Computed values

- a bilayer of MoSSe (S-Mo-Se from the bottom) on MoSSe (Se-Mo-S from the bottom) midway between AbA BcB and AbA CaC stacking, under a vertical pressure of 4 GPa, sites lettered from the bottom, anions in capitals: optB86b-vdW (remark: not checked against measurements; sensitive to the choice of valence shells) relative enthalpy ΔH with respect to AbA BcB stacking 40.51 meV per unit cell, interlayer distance between facing atomic planes 2.769 Å